Computed values

Compound & Space group & Case & Method & Result & measured \\
\hline
Nd$_{5}$Sb$_{3}$ & P6$_{3}$/mcm & - & r2SCAN+rVV10 & ħω_p (largest principal component) 3.75 eV; largest minus smallest principal plasma frequency 1.62 eV & - \\
Cu$_{2}$P$_{2}$SSe & P2$_{1}$ & - & r²SCAN & D$_{calc}$ 4.57 g/cm³; formation energy ΔE$_{cp}$ relative to the most competing phases 42 meV atom⁻¹; cohesive energy per atom 3.54 eV/atom & - \\
Cu$_{2}$NaS$_{2}$ & Pnnm & - & rev-vdW-DF2 & magnetization M 0.00 Bohr magnetons per atom & - \\
RbSb$_{2}$Zn$_{2}$ & I4/mmm & - & r²SCAN & room-temperature resistivity 35.5 μΩ·cm & - \\
NNaOTi & Pbcm & - & r²SCAN & electron band mass 0.27 m_0 & - \\
Zr2PNI2 & P21/m & - & r2SCAN+D4, averaged at 300 K & mean hole effective mass m$_{h}$* 0.34 m_0 & - \\
Cl$_{3}$Rb & P2$_{1}$2$_{1}$2$_{1}$ & - & r2SCAN+rVV10 & volume 29.4 Å3/atom & - \\
RbMgH3 & Pm-3m & temperature: 300, carriers: holes, doping: 19 & AMSET in r2SCAN & AMSET hole drift mobility at T = 300 K 368 cm2/V·s; Seebeck coefficient calculated with AMSET at 300 K and a hole concentration of 10¹⁹ cm⁻³ 364 μV/K; maximum p-type power factor at 300 K from AMSET 26.2 μW/(cm K²) & - \\
GaLa$_{3}$N & Imma & - & r²SCAN & E$_{f}$ -0.96 eV/atom & - \\
KNO$_{2}$W & Pma2 & - & HSE06 & theoretical E$_{g}$ 0.00 eV & - \\
BaSrTiO4 & I4mm & - & HSE06 & E$_{f}$ -3.11 eV/atom & BaSrTiO4 (phase not stated): formation enthalpy = -2276.1 kJ/mol \\
NaSbSe2 & Pc & - & r2SCAN+rVV10 & volume 27.2 Å3/atom & - \\
LiSr2CuAs2 & P-6m2 & - & r2SCAN+rVV10 & D$_{calc}$ 4.85 g/cm³; formation energy ΔE$_{cp}$ relative to the most competing phases 16 meV atom⁻¹; cohesive energy per atom 3.69 eV/atom & - \\
CaCuGa & Pnma & - & r2SCAN+rVV10 & solar-weighted absorptance of a planar surface 36 %; −ε′/ε″ (633 nm) 0.25; 633 nm reflectivity 57 %; visible light transmittance of a film 10 nm thick 26 %; reflectance contrast between polarisations at 633 nm 12 points; mean imaginary relative permittivity ε″ due to interband transitions in the 800–2500 nm range 36.0 & - \\
ytterbium dibromide & Pbcn & - & r2SCAN+rVV10 & D$_{calc}$ 5.81 g/cm³; formation energy ΔE$_{cp}$ relative to the most competing phases 15 meV atom⁻¹; cohesive energy per atom 3.90 eV/atom & - \\
Be$_{2}$F$_{5}$Rb & P321 & - & r²SCAN & ε(0) 4.6 & - \\
La2Yb2Sb3 & I-4 & - & PBEsol, Reuss's bound at 300 K & B$_{R}$ (300 K, PBEsol) 50.5 GPa & - \\
MoO$_{6}$RbV & Cc & - & r²SCAN & theoretical E$_{g}$ 2.77 eV & - \\
Mg$_{2}$S$_{4}$Sn & Pnma & - & r²SCAN & volume 21.9 Å3/atom & - \\
Te$_{4}$Y$_{3}$ & Pm$\bar{3}$m & - & isotropic Eliashberg theory in PBEsol & T$_{c}$ (isotropic Migdal–Eliashberg) 0.0 K & - \\
Cl$_{2}$HfK$_{4}$Te$_{3}$ & C2/m & - & r2SCAN+rVV10 & lowest optic-mode frequency ω$_{opt}$,min 16 cm-1; top of the phonon spectrum at Γ with the LO–TO correction applied 213 cm-1 & - \\
iron pyrite (ferrous disulfide) & - & temperature: 300, carriers: holes, doping: 19 & phonons at Γ and the response to a field (r2SCAN+rVV10) & ε$_{static}$ as supplied to AMSET 18.6; effective phonon energy for polar optical scattering 54 meV & - \\
PbYCuS3 & Cmcm & - & DD-r2SCANH with spin-orbit coupling & theoretical E$_{g}$ 2.15 eV & - \\
LiTeTl & P4/nmm & - & r2SCAN+rVV10 & proportion of the positive part of the thermal expansion coefficient α at 300 K cancelled by phonons with Grüneisen parameter γ < 0, from the r2SCAN functional 3 % & - \\